Calculated properties

Within GGA-PBE, a (100) slab of Pt2Si (space group I4/mmm, no. 139) (5.9 Å thick) is found to have a work function Φ of 5.00 eV. Experiment gives Pt2Si (I4/mmm) a work function of 5.6 eV (approximate mid-value of reported values).
Within MACE-MPA-0 (machine-learned potential), a (010) slab of PbSi2Ge3 (space group Imm2, no. 44) (6.1 Å thick) is found to have a γ_surf of 0.82 J/m².